Calculated properties

When TiF4 adsorbed on bare Rh(111) (coverage 1.01 per nm², intact) is calculated with vdW-DF2, the shortest Ti(adsorbate)-Rh(surface) bond length is 2.51 angstrom.